Fe$_5$As (Cmmm, no. 65) / r²SCAN (remark: doubtful: it relaxed to a cell whose proportions differ from the given one's by over 8%; without LO-TO splitting) / maximum zone-center phonon frequency (no LO-TO splitting): 290 cm-1
CePdSb (P6$_3$/mmc, no. 194) / PET-OMat-S (machine-learned potential) (remark: without LO-TO splitting) / maximum zone-center phonon frequency (no LO-TO splitting): 187 cm-1
Ta$_3$W$_3$Mo$_2$ (Immm, no. 71) / PET-OMat-S (machine-learned potential) (remark: without LO-TO splitting) / maximum zone-center phonon frequency (no LO-TO splitting): 239 cm-1
KNaCu2Te2 (P-3m1) / MACE-MPA-0 (machine-learned potential) (remark: without LO-TO splitting) / maximum zone-center phonon frequency (no LO-TO splitting): 177 cm-1
CsICl$_6$ (R$\bar{3}$m, no. 166) / PET-OMat-S (machine-learned potential) (remark: without LO-TO splitting) / maximum zone-center phonon frequency (no LO-TO splitting): 275 cm-1
SrRuRhSi2 (I-4m2) / PET-MAD-S 1.6 (machine-learned potential) (remark: without LO-TO splitting) / maximum zone-center phonon frequency (no LO-TO splitting): 368 cm-1
Pd2CuIn (P3m1) / PET-MAD-S 1.6 (machine-learned potential) (remark: without LO-TO splitting) / maximum zone-center phonon frequency (no LO-TO splitting): 226 cm-1
Pt$_2$Ag$_3$ (P4$_2$/m, no. 84) / GGA-PBEsol (remark: without LO-TO splitting) / maximum zone-center phonon frequency (no LO-TO splitting): 190 cm-1
CaCu$_2$As$_2$ (P$\bar{3}$m1, no. 164) / PET-OMAD-S (machine-learned potential) (remark: without LO-TO splitting) / maximum zone-center phonon frequency (no LO-TO splitting): 227 cm-1
VWGeSi$_3$ (P4mm, no. 99) / MACE-MPA-0 (machine-learned potential) (remark: without LO-TO splitting) / maximum zone-center phonon frequency (no LO-TO splitting): 407 cm-1
TlInF$_3$ (I4/mmm, no. 139) / GGA-PBEsol (remark: without LO-TO splitting) / maximum zone-center phonon frequency (no LO-TO splitting): 397 cm-1
Sr$_2$Pd$_2$Zn$_3$ (C2/m, no. 12) / GGA-PBEsol (remark: without LO-TO splitting) / maximum zone-center phonon frequency (no LO-TO splitting): 216 cm-1
LaYBiTe (R3m) / PET-MAD-S 1.6 (machine-learned potential) (remark: without LO-TO splitting) / maximum zone-center phonon frequency (no LO-TO splitting): 141 cm-1
CoNi4Si10 (I4/m) / SevenNet-l3i5 (machine-learned potential) (remark: without LO-TO splitting) / maximum zone-center phonon frequency (no LO-TO splitting): 364 cm-1
YZr5N6 (C2/m) / PET-OMat-S (machine-learned potential) (remark: without LO-TO splitting) / maximum zone-center phonon frequency (no LO-TO splitting): 508 cm-1
Sr$_6$GeN$_2$ (C2/m, no. 12) / GGA-PBEsol (remark: without LO-TO splitting) / maximum zone-center phonon frequency (no LO-TO splitting): 349 cm-1
LiFePb$_2$O$_6$ (C2/c, no. 15) / GGA-PBEsol (remark: not the ground state; without LO-TO splitting) / maximum zone-center phonon frequency (no LO-TO splitting): 555 cm-1
AgGaSTe (Cc, no. 9) / MACE-MPA-0 (machine-learned potential) (remark: without LO-TO splitting) / maximum zone-center phonon frequency (no LO-TO splitting): 297 cm-1
CaLa$_3$Pt$_2$ (Pmc2$_1$, no. 26) / GGA-PBEsol (remark: without LO-TO splitting) / maximum zone-center phonon frequency (no LO-TO splitting): 180 cm-1
Mg$_2$Ir$_2$Si (P4/mbm, no. 127) / MACE-MPA-0 (machine-learned potential) (remark: without LO-TO splitting) / maximum zone-center phonon frequency (no LO-TO splitting): 361 cm-1
CaZnAl (Imm2, no. 44) / GGA-PBEsol (remark: without LO-TO splitting) / maximum zone-center phonon frequency (no LO-TO splitting): 272 cm-1
Ca2Hf3O8 (C2/m) / GGA-PBEsol (remark: without LO-TO splitting) / maximum zone-center phonon frequency (no LO-TO splitting): 650 cm-1
Co$_2$PtNi$_4$ (Imm2, no. 44) / r²SCAN (remark: without LO-TO splitting) / maximum zone-center phonon frequency (no LO-TO splitting): 263 cm-1
Co$_4$PdNi$_3$ (C2/m, no. 12) / PET-OMat-S (machine-learned potential) (remark: without LO-TO splitting) / maximum zone-center phonon frequency (no LO-TO splitting): 298 cm-1